* BeTlKF6 (P21/m): r2SCAN meta-GGA enthalpy of formation -2.79 eV/atom